Simulation summary

r2SCAN+rVV10 predicts that an unsupported 6-cation-layer Hf0.5Zr0.5O2 (-111) slab cleaved from the monoclinic P21/c phase (Hf/Zr alternating planes, non-passivated, 2 La_Hf and 1 V_O in each 44 Å² cell, dopants placed in the outermost cation layer) (remark: not checked against measurements) has a mean doping-induced bond-vector change in cation layer 1 from the dopant-side face of 0.55 Å, a mean doping-induced bond-vector change in cation layer 2 from the dopant-side face of 0.09 Å, a mean doping-induced bond-vector change in cation layer 3 from the dopant-side face of 0.02 Å, a mean doping-induced bond-vector change in cation layer 4 from the dopant-side face of 0.01 Å, a mean doping-induced bond-vector change in cation layer 5 from the dopant-side face of 0.00 Å and a mean doping-induced bond-vector change in cation layer 6 from the dopant-side face of 0.00 Å.
r2SCAN+rVV10 gives an unsupported 6-cation-layer Hf0.5Zr0.5O2 (001) slab cleaved from the monoclinic P21/c phase (Hf and Zr in alternate planes, 2×1 cell, bare, doped with 1 Ti for Hf per 53 Å² cell, dopants in the middle layers) (remark: not checked against measurements) a mean Δ bond vector, doped vs undoped, cation layer 1 from the face with the higher undoped vacuum level of 0.08 Å, a mean Δ bond vector, doped vs undoped, cation layer 2 from the face with the higher undoped vacuum level of 0.12 Å, a mean Δ bond vector, doped vs undoped, cation layer 3 from the face with the higher undoped vacuum level of 0.14 Å, a mean Δ bond vector, doped vs undoped, cation layer 4 from the face with the higher undoped vacuum level of 0.04 Å, a mean Δ bond vector, doped vs undoped, cation layer 5 from the face with the higher undoped vacuum level of 0.01 Å and a mean Δ bond vector, doped vs undoped, cation layer 6 from the face with the higher undoped vacuum level of 0.01 Å.
r2SCAN+rVV10 predicts that a Pca2_1 ZrO2 (100) slab in vacuum (6 cation layers) (c-axis polarization, (1×2) surface cell, unpassivated, 1 Sn on Zr sites in a 51 Å² cell, dopants in the second cation layer) (remark: not checked against measurements) has a mean doping-induced bond-vector change in cation layer 1 from the dopant-side face of 0.08 Å, a mean doping-induced bond-vector change in cation layer 2 from the dopant-side face of 0.12 Å, a mean doping-induced bond-vector change in cation layer 3 from the dopant-side face of 0.04 Å, a mean doping-induced bond-vector change in cation layer 4 from the dopant-side face of 0.01 Å, a mean doping-induced bond-vector change in cation layer 5 from the dopant-side face of 0.01 Å and a mean doping-induced bond-vector change in cation layer 6 from the dopant-side face of 0.00 Å.
r2SCAN+rVV10 gives a free-standing (101) film of 6 cation layers cut from tetragonal (P42/nmc) HfO2 (indexed on a 3.6 × 3.6 × 5.2 Å cell, bare, doped with 1 Nb for Hf and 1 N for O per 45 Å² cell, dopants in the outermost cation layer) (remark: not checked against measurements; the doped film is only metastable) a mean doping-induced bond-vector change in cation layer 1 from the dopant-side face of 0.22 Å, a mean doping-induced bond-vector change in cation layer 2 from the dopant-side face of 0.14 Å, a mean doping-induced bond-vector change in cation layer 3 from the dopant-side face of 0.03 Å, a mean doping-induced bond-vector change in cation layer 4 from the dopant-side face of 0.01 Å, a mean doping-induced bond-vector change in cation layer 5 from the dopant-side face of 0.01 Å and a mean doping-induced bond-vector change in cation layer 6 from the dopant-side face of 0.00 Å.